Simulation summary

Formula	Symmetry	Theory	Result
Mn2VSn	Fm-3m	r²SCAN	⟨V_Bader⟩(Mn) 14.2 Å³; ⟨V_Bader⟩(V) 13.4 Å³; ⟨V_Bader⟩(Sn) 22.3 Å³
SrPt2ZnGa2	P-3m1	r²SCAN	⟨V_Bader⟩(Sr) 19.3 Å³; ⟨V_Bader⟩(Pt) 26.4 Å³; ⟨V_Bader⟩(Zn) 12.5 Å³; ⟨V_Bader⟩(Ga) 16.1 Å³
LiPb2IO6	C2/m	r²SCAN	⟨V_Bader⟩(Li) 3.2 Å³; ⟨V_Bader⟩(Pb) 19.6 Å³; ⟨V_Bader⟩(I) 8.1 Å³; ⟨V_Bader⟩(O) 13.1 Å³
BaAg2TiSe3S	P1	r²SCAN+rVV10	⟨V_Bader⟩(Ag) 21.4 Å³; ⟨V_Bader⟩(Ba) 27.8 Å³; ⟨V_Bader⟩(Ti) 10.7 Å³; ⟨V_Bader⟩(Se) 32.7 Å³; ⟨V_Bader⟩(S) 28.6 Å³
Sc4Ir2In5	P2/m	r²SCAN	⟨V_Bader⟩(Sc) 11.6 Å³; ⟨V_Bader⟩(Ir) 25.0 Å³; ⟨V_Bader⟩(In) 27.2 Å³
Sr2Pt3ZnSn4	P-4m2	r²SCAN	⟨V_Bader⟩(Sr) 19.4 Å³; ⟨V_Bader⟩(Pt) 28.2 Å³; ⟨V_Bader⟩(Zn) 18.1 Å³; ⟨V_Bader⟩(Sn) 22.8 Å³
Hg3SnSe2F6	P-3m1	r²SCAN+rVV10	⟨V_Bader⟩(Hg) 27.5 Å³; ⟨V_Bader⟩(Sn) 9.3 Å³; ⟨V_Bader⟩(Se) 27.2 Å³; ⟨V_Bader⟩(F) 15.2 Å³
Ti4NbAl3	P4/mmm	r²SCAN	⟨V_Bader⟩(Ti) 12.7 Å³; ⟨V_Bader⟩(Nb) 21.7 Å³; ⟨V_Bader⟩(Al) 19.5 Å³